Calculated properties

ScAl3N4 [Cm]; r2SCAN; density: 3.33 g/cm³; energy above competing phases: 157 meV/atom; cohesive energy: 5.86 eV/atom
BiWO4 [P2/c]; r²SCAN+U; density: 9.60 g/cm³
Ru<sub>2</sub>InSb<sub>5</sub> [P2<sub>1</sub>/c]; r²SCAN+rVV10; density: 8.26 g/cm³; energy above competing phases: 58 meV/atom; cohesive energy: 3.97 eV/atom; states at Fermi level: 0.19 per eV per atom
Y<sub>3</sub>RuSb<sub>6</sub> [P2<sub>1</sub>/c]; r²SCAN+rVV10; density: 6.44 g/cm³; energy above competing phases: 92 meV/atom; cohesive energy: 4.49 eV/atom; states at Fermi level: 0.26 per eV per atom
YSbSe<sub>4</sub> [C2/m]; r²SCAN+rVV10; density: 5.39 g/cm³; energy above competing phases: 12 meV/atom; cohesive energy: 4.03 eV/atom
ZrOSe [P4/nmm]; vdW-DF-cx; density: 6.24 g/cm³; energy above competing phases: 20 meV/atom
InSnSiSb [Pc]; r²SCAN+rVV10; density: 5.10 g/cm³; states at Fermi level: 0.01 per eV per atom
FeCrTe<sub>5</sub> [Pnnm]; r²SCAN+rVV10; density: 6.76 g/cm³; energy above competing phases: 31 meV/atom; cohesive energy: 3.20 eV/atom; states at Fermi level: 0.33 per eV per atom
ScGaO<sub>2</sub> [P2<sub>1</sub>/c]; r2SCAN; density: 4.63 g/cm³; energy above competing phases: 72 meV/atom; cohesive energy: 5.92 eV/atom; states at Fermi level: 0.03 per eV per atom
MgPd<sub>8</sub>Pt<sub>71</sub> [P4/m]; r2SCAN; density: 20.07 g/cm³; energy above competing phases: 1 meV/atom; cohesive energy: 5.52 eV/atom; states at Fermi level: 1.66 per eV per atom
Ni<sub>2</sub>Pd<sub>4</sub>CuAu [P4/mmm]; r2SCAN; density: 12.00 g/cm³; energy above competing phases: 74 meV/atom; cohesive energy: 4.12 eV/atom; states at Fermi level: 0.75 per eV per atom
HgBe<sub>3</sub>O<sub>4</sub> [P1]; r²SCAN+rVV10; density: 6.53 g/cm³; energy above competing phases: 51 meV/atom; cohesive energy: 5.30 eV/atom
downeyite (selenious anhydride), non-spin-polarized; r²SCAN+rVV10; density: 4.24 g/cm³; cohesive energy: 3.55 eV/atom; vs observed: SeO2 (downeyite, P42/mbc): density 4.161 g/cm³ (X-ray)
Ta<sub>2</sub>NbFe<sub>4</sub>Al [P4/mmm]; r2SCAN; density: 10.60 g/cm³; energy above competing phases: 90 meV/atom; cohesive energy: 5.67 eV/atom; states at Fermi level: 0.53 per eV per atom
Ta<sub>3</sub>Te<sub>5</sub> [P2<sub>1</sub>/m]; r²SCAN+rVV10; density: 8.46 g/cm³; energy above competing phases: 52 meV/atom; cohesive energy: 5.06 eV/atom; states at Fermi level: 0.38 per eV per atom
AuGeP [P2<sub>1</sub>/c]; r²SCAN+rVV10; density: 8.47 g/cm³; energy above competing phases: -86 meV/atom; cohesive energy: 3.97 eV/atom